Computed values

Compound	Symmetry	Functional	Remark	Result
CsFeAsF6	C2	r2SCAN+U	-	As 4p orbital occupancy per atom 1.3; barycentre of the filled part of the As 4p band referenced to the valence band edge E$_v$ -6.35 eV; F 2p orbital occupancy per atom 5.6; barycentre of the filled part of the F 2p band referenced to the valence band edge E$_v$ -4.92 eV
Cu$_9$S$_5$	R$\bar{3}$m	r2SCAN meta-GGA	-	interband ε$_2$ at 3 eV 4.8; interband ε$_2$ at 5 eV 8.1
Zn$_4$AuBa$_2$Ge$_3$	P$\bar{4}$m2	r2SCAN meta-GGA	-	color coordinate L* 77; CIE 1976 a* coordinate -2; CIELAB b* -1; C*$_{ab}$ 2
In$_3$Pt$_4$Sr$_2$Sb	P$\bar{4}$m2	r2SCAN meta-GGA	-	minimum platinum–indium bond distance d$_{min}$ 2.66 Å; minimum platinum–antimony bond distance d$_{min}$ 2.69 Å; minimum strontium–platinum bond distance d$_{min}$ 3.42 Å
Ta$_3$TiGe$_2$C$_2$	P3m1	r2SCAN meta-GGA	-	free-carrier plasma frequency 4.57 eV; Fermi-surface rms average of v$_F$ 4.92 ×10⁵ m/s; λ × ρ$_0$ 13.5 ×10⁻¹⁶ Ω m²; smallest intraband plasma frequency 3.63 eV; maximum plasma frequency 4.98 eV; resistivity × MFP along the best axis 11.2 ×10⁻¹⁶ Ω m²
C4H5N3	C2/c	r2SCAN+rVV10	-	minimum hydrogen–nitrogen bond distance d$_{min}$ 1.02 Å; minimum carbon–hydrogen bond distance d$_{min}$ 1.08 Å; minimum carbon–nitrogen bond distance d$_{min}$ 1.33 Å
RuLaBN	P4/nmm	r2SCAN meta-GGA	-	color coordinate L* 75; CIE 1976 a* coordinate 7; CIELAB b* 8; C*$_{ab}$ 11
PdNiLa$_2$O$_6$	C2/m	r2SCAN+U	elastically unstable	single-crystal elastic constant C46 -38.8 GPa
Ca3Mg7Ag4	C2/m	r2SCAN meta-GGA	-	mean net atomic charge of Ca from Bader analysis 1.35 e; mean net atomic charge of Mg from Bader analysis 1.04 e; mean net atomic charge of Ag from Bader analysis -2.83 e
Rh3Pt2Ga3	Immm	r2SCAN meta-GGA	-	minimum platinum–gallium bond distance d$_{min}$ 2.50 Å; minimum rhodium–gallium bond distance d$_{min}$ 2.54 Å
V$_2$NbC	Cmcm	r2SCAN meta-GGA	-	principal EFG component V$_{zz}$ at the Nb site -5.98 ×10²¹ V/m²; Nb quadrupolar asymmetry parameter η$_Q$ 0.56; absolute value of the nuclear quadrupole coupling constant of niobium 46.3 MHz; highest-frequency Nb NQR line 7.51 MHz; principal EFG component V$_{zz}$ at the V site 1.84 ×10²¹ V/m²; V quadrupolar asymmetry parameter η$_Q$ 0.84
SrMg2ZnF8	Cmmm	r2SCAN meta-GGA	-	minimum magnesium–fluorine bond distance d$_{min}$ 1.96 Å; minimum zinc–fluorine bond distance d$_{min}$ 2.01 Å; minimum strontium–fluorine bond distance d$_{min}$ 2.34 Å